Crystal & Case & Method & Remark & Result \\
\hline
S at the (21-31) twin boundary in hcp Ru & one solute atom per 0.93 nm² & r²SCAN & not checked against measurements; the host has moments that may be an artifact & solute segregation energy at the as-cleaved fracture surface, no redistribution to more stable sites, relative to a substitutional site in bulk Ru (negative means attraction to the surface) -4.92 eV \\
gold at the coincidence-lattice interface of ruthenium (0001) with the titanium-terminated (111) face of TiN & one solute atom per 1.01 nm², matched at 16:13 surface cells, rotated by 13.9°, TiN strained by 0.3% and 0.3% & r²SCAN & not checked against measurements; an idealized interface, with no sites tried inside the TiN; the conductor would break within itself first & surface segregation energy, substitutional solute in bulk Ru to the TiN fracture surface, negative if bound -2.22 eV \\
P segregated to the coincidence interface between Ru(0001) and N-terminated wurtzite AlN(000$\bar{1}$) & one solute atom per 0.76 nm², matched at 4:3 surface cells, rotated by 30°, AlN strained by 0.5% and 0.5% & r²SCAN & not checked against measurements; an idealized interface, with no sites tried inside the AlN; includes a transfer of charge that parted faces wouldn't have & surface segregation energy, substitutional solute in bulk Ru to the AlN fracture surface, negative if bound -3.17 eV \\